Calculated properties

[r2SCAN+rVV10] PbSnS2 in Amm2: longest center-to-vertex distance in the S coordination polyhedron = 2.921 Å
[r²SCAN] Mo2ReS8W, two-dimensional crystal, uniaxial Δa/a_0 = -1%, with a the shortest lattice vector: unit cell dimension a = 3.209 Å, unit-cell parameter b = 11.08 Å, nearest-neighbor distance averaged over all atoms = 2.395 Å, height difference Δz between the highest and lowest atoms = 3.098 Å, shortest S–X distance (X in the first shell) = 2.379 Å, longest center-to-vertex distance in the S coordination polyhedron = 2.413 Å
[GGA-PBEsol] LaCrO3 in R-3c, -3% biaxial strain in the (10-10) plane (remark: doubtful): electron effective mass = 0.83 mₑ
[PET-OMat-S (machine-learned potential)] monoclinic CoCu2Sn4 in C2/m, monoclinic: bulk modulus B = 80 GPa
[GGA-PBEsol] Mg4Pt2PdAg in R-3m: DOS within ~0.2 eV of E_F = 0.331 states/eV per atom, Hill shear modulus = 28.31 GPa, aggregate Young's modulus Y (VRH) = 78.15 GPa, elastic stiffness c11 = 181.8 GPa, elastic stiffness c12 = 83.21 GPa, elastic stiffness c13 = 61.51 GPa
[HSE] monoclinic BaCe2O6Sr3 in C2, monoclinic: maximum atom-resolved spin moment = 0.983 Bohr magnetons
[r²SCAN] CS2 in Cmce, at 3 GPa (remark: doubtful): electron effective mass = 0.99 mₑ
[HSE06+D3(BJ)] monoclinic Hf3S2SeTaTe5 in Pm, monoclinic, under biaxial strain of +1.5% in the (010) plane: average volume per atom = 25.6 Å^3/atom
[r2SCAN+D3(BJ)] trigonal GeS3Tl in P-31m, trigonal: hole effective mass m_h* harmonically averaged over directions = 1.080 mₑ, Hill shear modulus = 15.45 GPa, aggregate Young's modulus Y (VRH) = 39.94 GPa, elastic stiffness c11 = 95.72 GPa, elastic stiffness c12 = 38.93 GPa
[rSCAN] trigonal Br6CdCrTl in P312, trigonal: magnetization M = 0.33 μB per atom
[MGGAC] monoclinic Pb2Se3 in C2/c, monoclinic: calculated E_g = 0.90 eV
[GGA-PBEsol] Li2InAlSSe3 in P1: formation enthalpy = -0.99 eV atom⁻¹
[BEEF-vdW] rutile CrO2 in P42/mnm, tetragonal (remark: not the ground state): magnetization M = 0.00 μB per atom [measured: saturation moment per atom 0.667 μB (tetragonal, low temperature)]
[GGA-PBEsol] cubic LuN2 in Fm-3m, cubic, cell parameters taken from NpN2: nearest-neighbor distance averaged over all atoms = 2.237 Å, mean bond length between the Lu site and its 8 nearest neighbours = 2.237 Å
[TASK] rhombohedral BiInSe2 in R3m, rhombohedral, uniaxially strained by +1.5% along [1-100], zero transverse strain: electron effective mass = 0.30 mₑ
[r²SCAN] monoclinic GaI4In2K in P2/m, monoclinic: Hill shear modulus = 6.34 GPa, aggregate Young's modulus Y (VRH) = 16.72 GPa, Poisson's ratio from the Hill-averaged bulk and shear moduli = 0.318, polycrystalline P-wave velocity = 2.370 km/s, v_t (polycrystal) = 1.224 km/s
[r²SCAN] tetragonal GaIr2Ti in I4/mmm, tetragonal: unit cell dimension a = 4.078 Å, length of lattice vector c = 6.883 Å, theoretical density = 14.57 g/cm³, nearest-neighbor distance averaged over all atoms = 2.668 Å, shortest Ti–X distance (X in the first shell) = 2.668 Å, longest center-to-vertex distance in the Ti coordination polyhedron = 2.884 Å
[mBEEF] hexagonal InNi3 in P63/mmc, hexagonal (remark: doubtful): average volume per atom = 12.7 Å^3/atom
[GGA-PBEsol] orthorhombic FeMn2Pd6 in Fmmm, orthorhombic, +4.5% [100]/[010] shear strain (remark: not the ground state): magnetization M = 1.38 μB per atom
[GGA-PBEsol] orthorhombic Cu3FePd3Pt in Pmm2, orthorhombic: magnetization M = 0.51 μB per atom
[r²SCAN] Si3GeC6 in Cm, +1.2% uniaxial strain along [100]: longest center-to-vertex distance in the Si coordination polyhedron = 1.972 Å, mean strain normal to the load axis = -0.127 %
[r²SCAN] orthorhombic C5Mo3VW in Amm2, orthorhombic, uniaxial strain ∥ [001]: -1%: unit cell dimension a = 2.806 Å, unit-cell parameter b = 2.912 Å, length of lattice vector c = 24.79 Å, theoretical density = 9.554 g/cm³, nearest-neighbor distance averaged over all atoms = 2.168 Å, shortest W–X distance (X in the first shell) = 2.181 Å
[GGA-PBEsol] tetragonal IrY2Zn in P4/mmm, tetragonal (remark: without LO-TO splitting): highest optical phonon frequency at Γ = 200 cm^-1
[GFN1-xTB (tight binding)] 3R graphite (C), uniaxial strain ∥ [11-20]: -0.75%: strain energy E_s = 1.627 meV per atom, axial stress under uniaxial loading (tensile positive) = -8.162 GPa
[GGA-PBEsol] monoclinic SSe3Sn4 in C2/m, monoclinic, uniaxial strain ∥ [001]: -0.8%: strain energy E_s = 0.356 meV per atom, axial stress under uniaxial loading (tensile positive) = -0.470 GPa
[r2SCAN+D4] Ca3MgZn2N2Sb2 in Pm: calculated smallest direct gap = 0.620 eV
[HSE] Al3SbAs2 in P-3m1, P-3m1 order with 33% unlike pairs: DOS within ~0.4 eV of E_F = 0.260 states/eV per atom
[MS-B86bl] Ta4Au in Fmmm, -0.8% biaxial strain in the (001) plane: DOS within ~0.2 eV of E_F = 0.981 states/eV per atom
[LAK] tetragonal CeKO6Ru2 in P4/mmm, tetragonal (remark: doubtful: the cells may be in different spin or electronic states, so their differences needn't come from the stated change): magnetization M = 0.38 μB per atom
[GGA-PBEsol] orthorhombic Mg3SSe2TeZn in Amm2, orthorhombic: bulk modulus B = 48 GPa
[PBEsol+DMFT] monoclinic Co6NiPt in C2/m, monoclinic: largest local d moment surviving at long times in the paramagnet = 0.906 Bohr magnetons, maximum short-time (τ = 0) d-shell moment = 1.657 Bohr magnetons, ratio of the quasiparticle effective mass to the band mass = 2.360
[LDA] monoclinic Cr2N4NbTi in P2/m, monoclinic, moments aligned ↑↑↓: magnetization M = 0.15 μB per atom